First-principles data

r²SCAN on HSE06 geometries run on β-Si3N4 (space group P63/m), Cr on Si's site, charge -1, spin 3/2, about Cs symmetry, nucleus: Si with 4 N at 1.68 to 1.75 Å, 3.01 Å from the atom with the most spin (remark: the isotropic part lacks core polarization) finished: isotropic ²⁹Si hyperfine coupling a = -6.67 MHz, axial ²⁹Si hyperfine coupling b (A∥ = a + 2b) = -0.69 MHz
r²SCAN+rVV10 run on CdI2-type hafnium disulfide, germanium-for-hafnium substitution (Ge_Hf) finished: distance from the Ge atom to its nearest neighbour, S (charge +2) = 2.23 Å, displacement of the Ge atom from the lattice site (charge +2) = 0.80 Å, distance from the Ge atom to its nearest neighbour, S (charge 0) = 2.43 Å, displacement of the Ge atom from the lattice site (charge 0) = 0.01 Å, distance from the Ge atom to its nearest neighbour, S (charge -1) = 2.49 Å, displacement of the Ge atom from the lattice site (charge -1) = 0.01 Å
DD-r²SCAN run on monoclinic hafnia, phosphorus-for-oxygen substitution (P_O), on the O site with 3 Hf neighbours at a mean 2.08 Å, net spin 1 μB at charge 0 and 0 μB at charge -1 (remark: one charge is never the lowest (negative U); such values missed their lab check) finished: vertical emission energy if radiative (electron capture at charge 0) = 1.84 eV, vertical photoionization energy (electron release from charge -1) = 3.78 eV
r²SCAN-D4//ωB97X-D3(BJ) run on gas-phase ion-pair formation e⁻ + BCl3(SMe2) → BCl2(SMe2)⁺ + Cl⁻ + e⁻ (remark: not checked against measurements) finished: thermochemical threshold energy at 0 K = 6.68 eV